Calculated properties

crystal & space group & functional & calculated VBM–CBM gap [eV] \\
\hline
Nb3Mo2Re3 & R32 & r2SCAN & 0.0 \\
Ta5O8Cl7 & Cmmm & HSE06 & 1.8 \\